Computed values

B2 TiZn, (001) biaxial strain, ε = +0.8%
functional: DFT-PBEsol
density: 6.282 g/cm³
mean distance to the nearest neighbour: 2.689 Å
shortest distance from Zn to its first shell of neighbours: 2.689 Å
longest distance from Zn to its first shell of neighbours: 2.689 Å

rhombohedral MgRuP2 (R3m)
functional: DFT-PBEsol
density: 3.850 g/cm³
mean distance to the nearest neighbour: 2.300 Å
lattice constant a: 3.774 Å
lattice constant c: 19.65 Å
mean distance from the Mg site to its 4 nearest neighbours: 2.535 Å

rhombohedral Tl2Ga2Se3Te (R3m)
functional: PBE+D3(BJ)
density: 6.684 g/cm³
mean distance to the nearest neighbour: 2.630 Å
lattice constant a: 4.010 Å
lattice constant c: 48.84 Å
mean distance from the Tl site to its 4 nearest neighbours: 2.753 Å

monoclinic ordered In0.5Al0.5N (Cm), ordered Cm structure with 58% unlike-atom pairs
functional: DFT-PBEsol
density: 5.507 g/cm³
mean distance to the nearest neighbour: 1.959 Å